DFT results

Task: estimate the PET-OMat-S (machine-learned potential) result for MgSiO3 (Pnma).
Answer: total-energy difference E − E_P21/c 210.8 meV/atom

Task: estimate the revPBE result for HfO2 (Pca21).
Answer: total-energy difference E − E_P21/c 32.57 meV/atom

Q: What does DFT-PBE give for anatase-type zirconium dioxide (I4_1/amd, tetragonal) (remark: doubtful: it includes the strain energy of another functional's geometry)?
A: The total-energy difference E − E_P21/c is 7.39 meV/atom.

Task: estimate the rSCAN result for NbNO (I4_1md, tetragonal) (remark: doubtful: it includes the strain energy of another functional's geometry).
Answer: total-energy difference E − E_P21/c 84.29 meV/atom

Task: estimate the PBE+D3(BJ) result for RDP (P2_1/m, monoclinic) (remark: doubtful: it includes the strain energy of another functional's geometry).
Answer: total-energy difference E − E_P21/c 6.76 meV/atom

Q: What does vdW-DF-C09 give for TiVO4 (I-4m2, tetragonal) (input structure: Imm2) (remark: doubtful: it includes the strain energy of another functional's geometry)?
A: The total-energy difference E − E_P21/c is 44.13 meV/atom.

Task: estimate the optB88-vdW result for VNbO4 (I-4m2, tetragonal) (remark: doubtful: it includes the strain energy of another functional's geometry).
Answer: total-energy difference E − E_P21/c 52.70 meV/atom

Q: What does PET-OMAD-S (machine-learned potential) give for silver(I) telluride (I4/mmm, tetragonal)?
A: The total-energy difference E − E_P21/c is 65.41 meV/atom.